Computed values

According to HSE06 on r²SCAN geometries, an In atom (bonded to 6 O; 2.75 Å from the defect) at interstitial H (charge +1; as a hydroxyl; nearest metals Zn at 2.6 Å, Ga at 2.6 Å, Zn at 2.7 Å, In at 2.8 Å and In at 3.2 Å) in amorphous InGaZnO₄ quenched at 3 K/ps (remark: such values missed their lab check, which had only other elements; a learned potential made the glass; includes a lasting rearrangement of the glass) has a C_Q (e²qQ/h) of ¹¹⁵In of 221 MHz.

At the LAK on r²SCAN geometries level, an In atom (bonded to 5 O at 2.06 to 2.16 Å) in amorphous oxide with a metal composition of In:Ga:Zn = 1:2:1 (defect-free, quenched sample 2) (remark: such values missed their lab check, which had only other elements; a learned potential made the glass) shows a C_Q (e²qQ/h) of ¹¹⁵In of 149 MHz.

At the LAK on r²SCAN geometries level, an In atom (bonded to 4 O at 2.01 to 2.10 Å) in amorphous oxide with a metal composition of In:Ga:Zn = 2:2:1 (defect-free, quenched sample 2) (remark: such values missed their lab check, which had only other elements; a learned potential made the glass) shows a C_Q (e²qQ/h) of ¹¹⁵In of 239 MHz.

According to LAK on r²SCAN geometries, an In atom (bonded to 6 O; 2.57 Å from the defect) at interstitial H (charge +1; as a hydroxyl; nearest metals Zn at 2.3 Å, Zn at 2.3 Å, Zn at 2.5 Å, In at 2.6 Å and In at 2.7 Å) in amorphous In-Ga-Zn oxide (In:Ga:Zn = 3:1:2) (remark: such values missed their lab check, which had only other elements; a learned potential made the glass) has a C_Q (e²qQ/h) of ¹¹⁵In of -157 MHz.

According to LAK on r²SCAN geometries, an In atom (with a share of the trapped electrons; neighbours O at 2.10, 2.16, 2.21 and 2.26 Å; nearest metal Ga at 2.53 Å; 4.94 Å from the defect) at interstitial H (charge -1; as a hydroxyl; nearest metals Ga at 2.6 Å, In at 2.6 Å, In at 2.6 Å, In at 2.7 Å and In at 3.2 Å) in amorphous indium gallium oxide with an atomic In:Ga ratio of 1:1 (remark: such values missed their lab check, which had only other elements; a learned potential made the glass; it may ionize in a larger cell; metals trap two of the electrons, and in HSE06 such forms are almost never as stable as charge +1) has a C_Q (e²qQ/h) of ¹¹⁵In of -385 MHz and a quadrupolar asymmetry of 0.54.

At the HSE06 on r²SCAN geometries level, an In atom (bonded to 5 O; 3.55 Å from the defect) at interstitial H (charge -1; as H on metal; nearest metals Ga at 1.6 Å, Ga at 2.1 Å, Ga at 3.1 Å, In at 3.2 Å and In at 3.2 Å) in amorphous oxide with a metal composition of In:Ga:Zn = 3:1:1 (remark: such values missed their lab check, which had only other elements; a learned potential made the glass; usually not the lowest form at this charge) shows a C_Q (e²qQ/h) of ¹¹⁵In of -205 MHz.

According to DFT (r2SCAN), an In atom (bonded to 6 O; 3.83 Å from the defect) at interstitial H (charge -1; as H on metal; nearest metals In at 1.9 Å, In at 1.9 Å, In at 2.7 Å, In at 2.7 Å and In at 3.4 Å) in glassy In₂O₃ (remark: such values missed their lab check, which had only other elements; a learned potential made the glass; usually not the lowest form at this charge; includes a lasting rearrangement of the glass) has a C_Q (e²qQ/h) of ¹¹⁵In of 247 MHz and a quadrupolar asymmetry of 0.89.

At the r²SCAN with semicore states level, an In atom (bonded to 5 O at 2.09 to 2.29 Å) in amorphous In-Ga-Zn oxide (In:Ga:Zn = 4:2:3) (defect-free, quenched sample 1) (remark: such values missed their lab check, which had only other elements; a learned potential made the glass; the sign means little, as η is near 1) shows a C_Q (e²qQ/h) of ¹¹⁵In of 96 MHz.

According to HSE06 on r²SCAN geometries, an In atom (bonded to 6 O at 2.13 to 2.60 Å) in amorphous indium gallium oxide with an atomic In:Ga ratio of 3:1 (defect-free, quenched sample 2) (remark: such values missed their lab check, which had only other elements; a learned potential made the glass) has a C_Q (e²qQ/h) of ¹¹⁵In of 278 MHz.

At the LAK on r²SCAN geometries level, an In atom (bonded to 4 O and 1 H; to 5 O without the defect; 1.87 Å from the defect) at an O vacancy holding two H (charge 0; as two H on metals; the missing O was bonded to 2 In and 2 Zn; nearest metals In at 2.1 Å, Zn at 2.2 Å, Zn at 2.3 Å, In at 2.3 Å and Zn at 3.3 Å) in amorphous indium zinc oxide with an atomic In:Zn ratio of 2:1 (remark: such values missed their lab check, which had only other elements; a learned potential made the glass) shows a C_Q (e²qQ/h) of ¹¹⁵In of 293 MHz.

According to HSE06 on r²SCAN geometries, an In atom (bonded to 6 O; 2.60 Å from the defect) at interstitial H (charge +1; as a hydroxyl; nearest metals In at 2.6 Å, Zn at 2.6 Å, In at 2.7 Å, In at 2.8 Å and Ga at 3.2 Å) in amorphous oxide with a metal composition of In:Ga:Zn = 4:1:1 (remark: such values missed their lab check, which had only other elements; a learned potential made the glass) has a C_Q (e²qQ/h) of ¹¹⁵In of -143 MHz.

According to DFT (r2SCAN), an In atom (bonded to 6 O; 3.83 Å from the defect) at an O vacancy holding one H (charge +1; as H on metal; the missing O was bonded to 2 In and 1 Zn; nearest metals Zn at 1.9 Å, In at 1.9 Å, In at 2.1 Å, Zn at 3.4 Å and Zn at 3.5 Å) in amorphous indium zinc oxide with an atomic In:Zn ratio of 1:1 (remark: such values missed their lab check, which had only other elements; a learned potential made the glass) has a C_Q (e²qQ/h) of ¹¹⁵In of -149 MHz and a quadrupolar asymmetry of 0.89.

According to DFT (r2SCAN), an In atom (bonded to 5 O; 3.84 Å from the defect) at interstitial H (charge +1; as a hydroxyl; nearest metals Ga at 2.4 Å, In at 2.6 Å, In at 2.9 Å, In at 3.1 Å and In at 3.3 Å) in amorphous oxide with a metal composition of In:Ga:Zn = 10:1:1 (remark: such values missed their lab check, which had only other elements; a learned potential made the glass; includes a lasting rearrangement of the glass) has a C_Q (e²qQ/h) of ¹¹⁵In of 242 MHz and a quadrupolar asymmetry of 0.46.